{"compound": "Ru0.5Cr0.5Si", "space_group": "P213", "system": "random alloy", "method": "r2SCAN", "heat of formation [eV/atom]": -0.43}
{"compound": "Co2MnGe0.75Sn0.25", "space_group": "Fm-3m", "system": "random alloy", "method": "r2SCAN", "heat of formation [eV/atom]": -0.23}
{"compound": "LaTi0.125Y0.875O3", "space_group": "Pnma", "system": "random substitutional alloy", "method": "r2SCAN+U", "heat of formation [eV/atom]": -3.80}
{"compound": "Ge64O", "space_group": "P-43m", "method": "r2SCAN", "heat of formation [eV/atom]": 0.02}
{"compound": "Mo0.359W0.641S2", "space_group": "R3m", "system": "random substitutional alloy", "method": "r2SCAN+rVV10", "heat of formation [eV/atom]": -0.94}
{"compound": "cubic perovskite strontium cobaltate", "space_group": "Pm-3m", "method": "r2SCAN", "heat of formation [eV/atom]": -1.94}
{"compound": "Zr(Te0.7405Se0.2595)2", "space_group": "P-3m1", "system": "random substitutional alloy", "method": "r2SCAN+rVV10", "heat of formation [eV/atom]": -1.18}
{"compound": "GdYTi2O7", "space_group": "Fd-3m", "system": "random substitutional alloy", "method": "r2SCAN", "heat of formation [eV/atom]": -3.62}
{"compound": "cubic LaCu3Ru4O12", "space_group": "Im-3", "method": "r2SCAN", "heat of formation [eV/atom]": -1.38}
{"compound": "CoPt0.75Sn0.25F6", "space_group": "R-3", "system": "random substitutional alloy", "method": "r2SCAN+U", "heat of formation [eV/atom]": -2.06}
{"compound": "Hf3BN2", "space_group": "Immm", "method": "r2SCAN", "heat of formation [eV/atom]": -1.57}
{"compound": "Ge0.633Pt0.367Te", "space_group": "Fm-3m", "system": "random substitutional alloy", "method": "r2SCAN+rVV10", "heat of formation [eV/atom]": -0.07}
{"compound": "Ba2ZnO3", "space_group": "C2/c", "method": "r2SCAN", "heat of formation [eV/atom]": -2.46}
{"compound": "InAlN (In content 11.7%)", "space_group": "P6_3mc", "system": "random substitutional alloy", "method": "r2SCAN", "heat of formation [eV/atom]": -1.42}
{"compound": "Mn2FeMoO6", "space_group": "P1", "method": "r2SCAN+U", "heat of formation [eV/atom]": -1.91}
{"compound": "rhombohedral CeOI2", "space_group": "R3m", "method": "r2SCAN+rVV10", "heat of formation [eV/atom]": -2.22}
{"compound": "La2Bi0.467Te0.533O2", "space_group": "I4/mmm", "system": "random substitutional alloy", "method": "r2SCAN", "heat of formation [eV/atom]": -3.11}
{"compound": "scheelite-type ScVO4", "space_group": "I41/a", "method": "r2SCAN", "heat of formation [eV/atom]": -3.11}
{"compound": "GdV0.75Cr0.25O3", "space_group": "Pnma", "system": "random alloy", "method": "r2SCAN+U", "heat of formation [eV/atom]": -3.22}
{"compound": "AgAl0.375Ga0.625Se2", "space_group": "I-42d", "system": "random substitutional alloy", "method": "r2SCAN", "heat of formation [eV/atom]": -0.62}
{"compound": "Cu0.75Ag0.25CrSe2", "space_group": "R3m", "system": "random alloy", "method": "r2SCAN", "heat of formation [eV/atom]": -0.57}
{"compound": "orthorhombic Ba6Au2Zn", "space_group": "Fmmm", "method": "r2SCAN+rVV10", "heat of formation [eV/atom]": -0.40}
{"compound": "rutile palladium(IV) oxide", "method": "r2SCAN", "heat of formation [eV/atom]": -0.40}
{"compound": "(Cu0.875P0.125)2O", "space_group": "Pn-3m", "system": "random substitutional alloy", "method": "r2SCAN", "remark": "The cell didn't keep the structure that is given, since its atoms moved up to 1.4 Å from their sites, so its values are those of a distorted form", "heat of formation [eV/atom]": -0.45}